Computed values

crystal  symmetry  theory  unit-cell edge length a [angstrom]  lattice parameter c [angstrom]  crystallographic density Dx [g/cc]  average nearest-neighbor distance ⟨dNN⟩ [angstrom]  average distance between Al and its 6 nearest neighbours [angstrom]  experiment
lutetium orthoaluminate  R32  GGA-PBE  5.265  13.91  7.457  2.007  1.989  LuAlO3 (Pnma): density = 8.4 g/cm³ (298 K, Ce-activated)